Computed values

Compound; Case; Method; Remark; Result
a-InGaZnO₄; "Zn atom (bonded to 4 O; 2.90 Å from the defect) at interstitial H (charge +1; as a hydroxyl; nearest metals Zn at 2.4 Å, In at 2.7 Å, In at 2.9 Å, Zn at 2.9 Å and In at 2.9 Å)"; HSE06 on r2SCAN geometries; "such values missed their lab check; a learned potential made the glass; includes a lasting rearrangement of the glass"; zinc-67 quadrupolar coupling C_Q 13.0 MHz
a-In–Ga–Zn–O with cation ratio In:Ga:Zn = 1:1:4; "Zn atom (bonded to 4 O; to 5 O without the defect; 3.02 Å from the defect) at an O vacancy holding one H (charge +1; as H on metal; the missing O was bonded to 4 Zn; nearest metals Zn at 2.0 Å, Zn at 2.0 Å, Zn at 2.0 Å, Zn at 3.0 Å and Zn at 3.4 Å)"; HSE06 on r2SCAN geometries; "such values missed their lab check; a learned potential made the glass"; zinc-67 quadrupolar coupling C_Q -5.6 MHz
a-In–Ga–Zn–O with cation ratio In:Ga:Zn = 1:3:6; Zn atom (bonded to 4 O at 1.95 to 2.07 Å), melt-quench model no. 3, without defects; r²SCAN; "such values missed their lab check; a learned potential made the glass"; "zinc-67 quadrupolar coupling C_Q 27.7 MHz; quadrupolar asymmetry parameter η_Q 0.39"
amorphous ternary oxide containing gallium and zinc in a mole ratio of 1 to 2; "Zn atom (bonded to 4 O; 3.40 Å from the defect) at an O vacancy holding two H (charge +2; as one H on metal and a hydroxyl; the missing O was bonded to 1 Ga and 3 Zn; nearest metals Ga at 1.9 Å, Zn at 1.9 Å, Zn at 2.1 Å, Zn at 2.8 Å and Zn at 3.3 Å)"; LAK on r2SCAN geometries; "such values missed their lab check; a learned potential made the glass"; zinc-67 quadrupolar coupling C_Q -14.0 MHz
a-In–Ga–Zn–O with cation ratio In:Ga:Zn = 5:1:6; "Zn atom (bonded to 5 O; to 4 O without the defect; 2.61 Å from the defect) at interstitial H (charge -1; as a hydroxyl; nearest metals In at 2.5 Å, In at 2.6 Å, Zn at 2.6 Å, Zn at 2.7 Å and In at 2.9 Å)"; LAK on r2SCAN geometries; "such values missed their lab check; a learned potential made the glass; it may ionize in a larger cell; metals trap two of the electrons, and in HSE06 such forms are almost never as stable as charge +1; includes a lasting rearrangement of the glass"; zinc-67 quadrupolar coupling C_Q 19.1 MHz
a-In–Ga–Zn–O with cation ratio In:Ga:Zn = 2:2:1; "Zn atom (bonded to 4 O; 2.46 Å from the defect) at interstitial H (charge -1; as a hydroxyl; nearest metals Ga at 2.4 Å, In at 2.4 Å, Zn at 2.5 Å, Zn at 2.7 Å and In at 3.1 Å)"; LAK on r2SCAN geometries; "such values missed their lab check; a learned potential made the glass; metals trap two of the electrons, and in HSE06 such forms are almost never as stable as charge +1; includes a lasting rearrangement of the glass"; zinc-67 quadrupolar coupling C_Q -15.3 MHz
amorphous ternary oxide containing gallium and zinc in a mole ratio of 1 to 1; "Zn atom (with a share of the trapped electrons; neighbours O at 2.02, 2.03 and 2.47 Å; nearest metal Zn at 2.41 Å; 2.78 Å from the defect) at interstitial H (charge -1; as a hydroxyl; nearest metals Ga at 2.5 Å, Ga at 2.5 Å, Zn at 2.5 Å, Zn at 2.6 Å and Zn at 2.8 Å)"; r²SCAN; "such values missed their lab check; a learned potential made the glass; metals trap two of the electrons, and in HSE06 such forms are almost never as stable as charge +1; the sign means little, as η is near 1"; "zinc-67 quadrupolar coupling C_Q -32.2 MHz; quadrupolar asymmetry parameter η_Q 0.94"
amorphous In-Ga-Zn oxide (In:Ga:Zn = 1:3:2); "Zn atom (bonded to 4 O and 1 H; to 4 O without the defect; 2.06 Å from the defect) at interstitial H (charge -1; as H on metal; nearest metals Zn at 1.7 Å, Zn at 2.1 Å, Ga at 2.5 Å, In at 3.2 Å and Zn at 3.4 Å)"; LAK on r2SCAN geometries; "such values missed their lab check; a learned potential made the glass; usually not the lowest form at this charge"; zinc-67 quadrupolar coupling C_Q 18.2 MHz
amorphous ternary oxide containing indium and zinc in a mole ratio of 2 to 1; Zn atom (bonded to 4 O at 1.88 to 2.03 Å), melt-quench model no. 1, without defects; r2SCAN with semicore states; "such values missed their lab check; a learned potential made the glass"; zinc-67 quadrupolar coupling C_Q 32.3 MHz
amorphous In-Ga-Zn oxide (In:Ga:Zn = 1:1:2); "Zn atom (bonded to 4 O and 1 H; to 4 O without the defect; 1.68 Å from the defect) at interstitial H (charge -1; as H on metal; nearest metals Zn at 1.7 Å, Zn at 1.7 Å, Ga at 2.5 Å, Zn at 3.0 Å and Ga at 3.2 Å)"; HSE06 on r2SCAN geometries; "such values missed their lab check; a learned potential made the glass; usually not the lowest form at this charge"; zinc-67 quadrupolar coupling C_Q 23.7 MHz
amorphous ternary oxide containing indium and zinc in a mole ratio of 1 to 3; Zn atom (bonded to 4 O at 1.94 to 2.08 Å), melt-quench model no. 1, without defects; HSE06 on r2SCAN geometries; "such values missed their lab check; a learned potential made the glass"; zinc-67 quadrupolar coupling C_Q 30.2 MHz
a-In–Ga–Zn–O with cation ratio In:Ga:Zn = 10:1:1; Zn atom (bonded to 5 O at 1.94 to 2.30 Å), melt-quench model no. 3, without defects; r2SCAN with semicore states; "such values missed their lab check; a learned potential made the glass"; zinc-67 quadrupolar coupling C_Q 17.2 MHz